First-principles data

LDA gives monoclinic Cs₂HgSnS₄ (#5) an energy of formation of -0.87 eV per atom.